BaFS (space group C2/m) was studied in diffusion Monte Carlo on cohesion (with LDA's fixed nodes, against r2SCAN), where its ΔE_coh (DMC − DFT) equals 0.01 eV per atom.

Ca2Cs2O6Te (space group R-3) was studied in diffusion Monte Carlo on cohesion (with LDA's fixed nodes, against r2SCAN), where its ΔE_coh (DMC − DFT) equals -0.16 eV per atom.